Within HSEsol, SrCaSe₄ (P2/c) is found to have a B0 of 42 GPa.
Within optB86b-vdW, AgPbCl₃ (Pm) is found to have a directional harmonic mean hole mass ⟨1/mh*⟩⁻¹ of 1.148 m0.